{"compound": "bilayer with magnesium chloride on top of Bi2Te2Se", "method": "r2SCAN+rVV10 with HSE06 band edges", "conduction band offset of MgCl2 with respect to Bi2Te2Se [eV]": 3.18}
{"compound": "Pnma Sr2Ge(010) on Pnma SnSe(100)", "method": "r2SCAN+rVV10 with HSE06 band edges", "valence band offset of Sr2Ge with respect to SnSe [eV]": 0.522, "conduction band offset of Sr2Ge with respect to SnSe [eV]": 0.323}
{"compound": "film of lead(111) on zinc tungstate (010)", "method": "r2SCAN+rVV10", "remark": "this method failed a lab check: a work of adhesion's change between two substrates", "separation work [J/m²]": 0.440, "work of adhesion (capped at twice the metal surface energy) [J/m²]": 0.438, "contact angle θ [deg]": 93.4}
{"compound": "molybdenum monocarbide (10-10) on a boron phosphide (100) substrate", "method": "r2SCAN+rVV10", "minimum atom–atom distance between film and substrate [angstrom]": 1.50, "interface dipole Δ [eV]": 0.505}
{"compound": "cesium hexachloroplumbate(IV) (110) on a lead selenide (110) substrate", "method": "r2SCAN+rVV10", "ideal work of separation (W_sep) [J/m²]": 0.625, "minimum atom–atom distance between film and substrate [angstrom]": 2.80, "interface dipole Δ [eV]": 0.998}
{"compound": "Sr2Sn(001) on a xenon(100) substrate", "method": "r2SCAN+rVV10", "ideal work of separation (W_sep) [J/m²]": 0.136, "minimum atom–atom distance between film and substrate [angstrom]": 3.65, "interface dipole Δ [eV]": 0.523}
{"compound": "lanthanum gallate/LaAl0.75Y0.25O3 heterostructure, pseudomorphic on SrTiO3(001)", "method": "a dielectric-dependent hybrid + spin-orbit coupling", "valence band offset of LaGaO3 with respect to LaAl0.75Y0.25O3 [eV]": -0.0730, "calculated Eg(LaGaO3) [eV]": 5.78, "calculated Eg(LaAl0.75Y0.25O3) [eV]": 6.40}
{"compound": "hexagonal zinc sulfide (10-10) [4H polytype]/calcium chromate (100) heterostructure", "method": "r2SCAN+rVV10 with HSE06 band edges", "valence band offset of ZnS with respect to CaCrO4 [eV]": 2.13, "conduction band offset of ZnS with respect to CaCrO4 [eV]": 2.01}